Calculated properties

Q: What does r²SCAN+rVV10 give for CaZrSb (space group I4/mmm)?
A: The density of states at the Fermi energy including spin-orbit interaction is 0.77 per eV per atom.

Task: estimate the r2SCAN result for Cu$_2$MnGa (space group Fm$\bar{3}$m).
Answer: μ_0M_s 0.88 T and spin polarization at E$_F$ -10 %

Task: estimate the r2SCAN result for Pd2PbBi (space group Cm).
Answer: density of states at the Fermi level 0.34 per eV per atom

Q: What does r²SCAN+rVV10 give for FrRb2H3 (space group P-3m1)?
A: The electron DOS effective mass is 1.2 m0, the effective density of states in the conduction band at 300 K is 3.2e+19 cm⁻³, the gap to the next-higher conduction band is 1.12 eV, the effective mass of a hole (m*$_h$) is 0.82 m0, the hole density-of-states effective mass is 0.92 m0 and the hole effective density of states (Nv) at 300 K is 2.2e+19 cm⁻³.

Task: estimate the r2SCAN result for Zr$_3$Al$_5$ (space group Pmmm).
Answer: plasma frequency ω$_p$ 3.92 eV, rms band velocity at the Fermi level 4.97 ×10⁵ m/s, ρλ 17.2 ×10⁻¹⁶ Ω m², minimum plasma frequency 3.54 eV, largest principal value of ω$_p$ 4.21 eV and resistivity × MFP along the best axis 15.9 ×10⁻¹⁶ Ω m²

Task: estimate the r2SCAN result for LiSmSn (space group P63mc).
Answer: density of states at the Fermi energy including spin-orbit interaction 0.17 per eV per atom

Q: What does r2SCAN give for BaPd$_2$InSn (space group P4/nmm)?
A: The ε$_2$ at 0.5 eV excluding the intraband (Drude) term is 70, the ε$_2$ at 0.75 eV excluding the intraband (Drude) term is 46, the ε$_2$ at 1 eV excluding the intraband (Drude) term is 32, the ε$_2$ at 1.25 eV excluding the intraband (Drude) term is 22, the ε$_2$ at 1.5 eV excluding the intraband (Drude) term is 16 and the ε$_2$ at 2 eV excluding the intraband (Drude) term is 11.

Task: estimate the r2SCAN result for Y$_3$Ag$_4$Zn$_2$ (space group Amm2).
Answer: electron occupation of the 4d subshell per yttrium atom 2.3, centroid of the occupied Y 4d PDOS (E$_F$ = 0) -2.01 eV, electron occupation of the 4d subshell per silver atom 9.8, centroid of the occupied Ag 4d PDOS (E$_F$ = 0) -5.36 eV, electron occupation of the 3d subshell per zinc atom 10 and centroid of the occupied Zn 3d PDOS (E$_F$ = 0) -7.26 eV

Q: What does r2SCAN give for GdRu$_2$SiC (space group Cmcm)?
A: The small-sphere absorption in water over the 400–700 nm range is 14 μm²/μm³ and the small-sphere absorption in water over the 700–1350 nm range is 6.5 μm²/μm³.

Q: What does r²SCAN+rVV10 shifted to the HSE06 gap give for C$_4$H$_3$N$_3$O$_4$ (space group P2$_1$/c)?
A: The photon energy hν at the 1 per micron onset of direct absorption is 3.93 eV, the calculated onset–gap separation (E$_{onset}$ − E$_{gap}$) is 0.12 eV, the photon energy hν at the 10 per micron onset of direct absorption is 3.94 eV, the coefficient of direct absorption for 589 nm light is 0.00 per μm and the limiting efficiency of a 0.5-micrometre-thick solar cell based on the direct absorption spectrum is 0.1 %.

Task: estimate the r2SCAN result for Sc$_2$NbN$_3$ (space group Pnma).
Answer: calculated bandgap energy 0.00 eV

Q: What does r2SCAN give for WNi$_2$Rh (space group Pnma)?
A: The ε$_2$ at 0.5 eV excluding the intraband (Drude) term is 53, the ε$_2$ at 0.75 eV excluding the intraband (Drude) term is 55, the ε$_2$ at 1 eV excluding the intraband (Drude) term is 50, the ε$_2$ at 1.25 eV excluding the intraband (Drude) term is 42, the ε$_2$ at 1.5 eV excluding the intraband (Drude) term is 34 and the ε$_2$ at 2 eV excluding the intraband (Drude) term is 38.